Calculated properties

When the reaction Ru(dmbd)(CO)3* → Ru(dmbd)(CO)2* + CO* on Ru(0001) precovered with 1.3 dmbd per nm² (1.59 nm² cell, dmbd: 2,3-dimethylbutadiene) is calculated with RPBE//rev-vdW-DF2 (remark: a ligand is bound by another atom than usual; the top lies below the separated reactants or products), the energy barrier for the surface reaction from the adsorbed initial state is -0.02 eV.
When the reaction CH3NHCH* → CH3NHC* + H* on Ni-terminated δ-Ni2Si(100) (axes b < a < c) is calculated with optB88-vdW//rev-vdW-DF2 (remark: the same calculation in rev-vdW-DF2 missed its lab check), the energy barrier for the surface reaction from the adsorbed initial state is 0.78 eV.
We ran RPBE//rev-vdW-DF2 on the CH3CHCH* → CH3CCH* + H* step on the Si-terminated PtSi(011) slab (axes b < a < c) and found that its energy barrier for the surface reaction from the adsorbed initial state is 1.79 eV.
When the dissociation of adsorbed COOH into adsorbed CO2 and H on Ir(111) is calculated with optB88-vdW//rev-vdW-DF2 (remark: the same calculation in rev-vdW-DF2 missed its lab check), the energy barrier for the surface reaction from the adsorbed initial state is 1.03 eV.
When the reaction cyclo[C(CH3)(O)CHCHCHCH]* → (MeCp)* + O* on Rh(111) is calculated with r²SCAN+rVV10//rev-vdW-DF2 (remark: the same calculation in rev-vdW-DF2 missed its lab check; the slab's lower magnetic state isn't used), the energy barrier for the surface reaction from the adsorbed initial state is 0.45 eV.
When the reaction Al(N(CH3)2)2(Me-amd)* → Al(N(CH3)2)(Me-amd)* + N(CH3)2* on Al-terminated RuAl(100) (Me-amd: N,N'-dimethylacetamidinate) is calculated with optB88-vdW//rev-vdW-DF2 (remark: the same calculation in rev-vdW-DF2 missed its lab check), the energy barrier for the surface reaction from the adsorbed initial state is 0.97 eV and the Ea,app (from the gas-phase reactant) is -2.03 eV.
When the reaction SiH3SiH2SiH2* → SiH3SiH2* + SiH2* on Ru/Si-terminated CsCl-type RuSi(110) is calculated with RPBE//rev-vdW-DF2 (remark: an adsorbate has partly split; the barrier may be too low, as DFT didn't follow the whole path), the energy barrier for the surface reaction from the adsorbed initial state is 0.84 eV.
We ran rev-vdW-DF2 on the surface step cyclo[CH(SiI3)CHCHCHCH]* → (Cp)* + SiI3* on the Si-terminated C54-TiSi2(111) surface (remark: this method missed its lab check; a lower path, on which other bonds change too, may exist) and found that its energy barrier for the surface reaction from the adsorbed initial state is 0.80 eV and its Ea,app (from the gas-phase reactant) is -0.18 eV.